First-principles data

SrPdGe3 (Fmm2) / r2SCAN / lattice constant a 6.337 Å / unit cell dimension b 6.335 Å / lattice constant c 10.29 Å / ρ_calc 6.625 g/cm^3 / average nearest-neighbor distance 2.671 Å / Ge–neighbour distance averaged over the 4 closest atoms 2.621 Å